{"formula": "hexagonal CaRh₆Sb₄", "sg": "P6̄m2", "xc": "r²SCAN", "Rh–Sb nearest-neighbor distance [angstrom]": 2.58, "Ca–Sb nearest-neighbor distance [angstrom]": 3.19}
{"formula": "monoclinic CaCrO₆Si₂", "sg": "C2/c", "xc": "r2SCAN+U", "ΔE_f [eV per atom]": -2.96}
{"formula": "orthorhombic C₄CuSc₆", "sg": "Cmcm", "xc": "r²SCAN", "resistivity × MFP, worst axis [×10⁻¹⁶ Ω m²]": 130}
{"formula": "tetragonal CaCoLa₂Y", "sg": "P4/mmm", "xc": "r²SCAN", "volume [Å3/atom]": 33.1}
{"formula": "TiRhGa", "sg": "P63/mmc", "xc": "r²SCAN", "mean atoms-in-molecules (AIM) basin volume for Ti [Å3]": 10.4, "mean atoms-in-molecules (AIM) basin volume for Rh [Å3]": 19.4, "mean atoms-in-molecules (AIM) basin volume for Ga [Å3]": 13.8}
{"formula": "La3NiPd2Sn3", "sg": "P-62m", "case": "119Sn Mössbauer spectrum", "xc": "r²SCAN", "tin isomer shift referenced to SnO₂ or CaSnO₃ [mm/s]": 1.84, "Mössbauer quadrupole splitting of tin [mm/s]": -0.76, "principal EFG component V_zz at the Sn site [×10²¹ V/m²]": 9.12, "asymmetry parameter of the electric field gradient at Sn": 0.04}
{"formula": "tetragonal Cl₇Cs₃Ni", "sg": "P4/mbm", "xc": "r2SCAN+U+rVV10", "band-gap shift per unit pressure [meV/GPa]": 14.3, "calculated change in band gap per unit volumetric strain [eV]": -0.28, "calculated direct band gap deformation potential ∂E_g,dir/∂ln V [eV]": -0.46, "bulk modulus [GPa]": 19.7}
{"formula": "trigonal CrO₆PbRe", "sg": "P312", "xc": "HSE06", "calculated E_g [eV]": 1.82}